First-principles data

formula  space group  case  method  remark  top optical phonon [cm⁻¹]
Li5NCl2  R-3m, #166  -0.75% [1-100] uniaxial strain  GGA-PBEsol  without LO-TO splitting  653